Simulation summary

amorphous InGaZnO4 of low density (5.24 g/cm³), O atom (neighbours In at 2.11 Å (which has 4 O), In at 2.14 Å (4 O), In at 2.20 Å (5 O), In at 2.32 Å (6 O); 3.58 Å from the defect) at an O vacancy with one H 4.1 Å away (charge 0; as H on metal; the missing O was bonded to 2 In and 1 Zn; the metals nearest to the vacant site are In at 1.8 Å, In at 1.9 Å, Zn at 2.2 Å, Zn at 2.5 Å and In at 3.5 Å) by HSE06 on r2SCAN geometries (remark: a learned potential made the glass; this form is never the stable one in HSE06) => s-channel spin population in the atom's projector augmented-wave sphere 0.005 electrons, atomic p spin population (PAW sphere) 0.041 electrons